compound	symmetry	system	functional	mean outward shift of the defect site's first shell of neighbours [Å]	largest shift of a host atom [Å]
SrCaAl2O6	No. 123	neutral vacancy on the oxygen sublattice (V_O) (site 1 of 2), 30-atom host supercell	PBE	0.133	0.228
Pb2ZrTiO6	No. 99	neutral vacancy on the oxygen sublattice (V_O) (next to 1 Ti), 30-atom host supercell	PBEsol	0.223	0.223
GaAlB4N6	No. 8	neutral vacancy on the nitrogen sublattice (V_N) (site 6 of 6), 36-atom host supercell	r²SCAN	0.043	0.402
ThRhGa	No. 157	neutral thorium-on-rhodium antisite defect (Th_Rh) (next to 3 Ga and 6 Th), 27-atom host supercell	r²SCAN	0.137	0.186
Hf2TiN3	No. 12	neutral vacancy on the hafnium sublattice (V_Hf) (site 1 of 2), 36-atom host supercell	PBE	0.073	0.106
TiAl3O6	No. 146	neutral vacancy on the titanium sublattice (V_Ti), 40-atom host supercell	PBEsol	0.099	0.299
Cd3SSeTe	P3m1	neutral Te vacancy (site 2 of 2), 36-atom cell	r²SCAN	-0.376	0.698
InGaSeTe	R3m	neutral In vacancy, under +1% of biaxial strain in the (0001) plane (on the ordered crystal's own axes), 28-atom cell	PBE+D3(BJ)	-0.519	0.875
Mo2AlC MAX phase	-	neutral vacancy on the aluminum sublattice (V_Al), 32-atom host supercell	PBE	-0.001	0.045
Li4NF	No. 88	neutral vacancy on the fluorine sublattice (V_F), 24-atom host supercell	PBEsol	0.043	0.046
β-Si3N4	No. 176	neutral vacancy on the silicon sublattice (V_Si), 28-atom host supercell	PBEsol	0.104	0.156
Ga2Al3P3As2	No. 44	neutral gallium-on-arsenic antisite defect (Ga_As), 30-atom host supercell	PBE	0.036	0.130
InAlAsSb	No. 160	neutral vacancy on the indium sublattice (V_In), 28-atom host supercell	PBEsol	-0.267	0.320
BaCd2P2	P-3m1	neutral Cd-on-P antisite, 30-atom cell	r²SCAN	0.098	0.120
In2GaAs2Sb	No. 156	neutral vacancy on the arsenic sublattice (V_As) (next to 1 Ga and 3 In), 24-atom host supercell	PBEsol	-0.302	0.436
CdZn3S4	No. 215	neutral cadmium-on-zinc antisite defect (Cd_Zn), 32-atom host supercell	PBE	0.162	0.162
InGa6AlN8	No. 6	neutral vacancy on the nitrogen sublattice (V_N) (site 8 of 8), 32-atom host supercell	PBEsol	-0.026	0.119
L12 Cu3Ag	Pm-3m	neutral Cu vacancy, 32-atom cell	r²SCAN	-0.013	0.124
Bi2Sb2STe5	No. 8	neutral vacancy on the antimony sublattice (V_Sb) (site 1 of 2), 30-atom host supercell	rVV10	-0.065	0.141
Ga2Al2PAs3	P-4m2	neutral Al-on-As antisite (next to 2 Al and 2 Ga), under +0.5% of biaxial strain in the (001) plane (on the ordered crystal's own axes), 32-atom cell	PBEsol	0.080	0.102
TiPtPd2Si4	No. 6	neutral silicon-on-platinum antisite defect (Si_Pt), 32-atom host supercell	LDA	-0.006	0.359
WMoSe2Te2	No. 156	neutral vacancy on the tungsten sublattice (V_W) (site 1 of 2), 36-atom host supercell	r²SCAN+rVV10	-0.014	0.186
Ag2Cu2Al	No. 107	neutral vacancy on the copper sublattice (V_Cu) (8-fold site), 25-atom host supercell	PBEsol	-0.182	0.256
MgCd2O3	No. 164	neutral vacancy on the magnesium sublattice (V_Mg), 24-atom host supercell	PBE	0.188	0.188